{"formula": "rhombohedral AgBiSe2", "sg": "R-3m", "expt.": "AgBiSe2 (P-3m1): density 7.95 g/cm³ (300 K, X-ray density)", "xc": "HSE06", "calculated least direct gap [eV]": 1.44, "density [g/cm³]": 7.91, "energy above competing phases [meV/atom]": 3}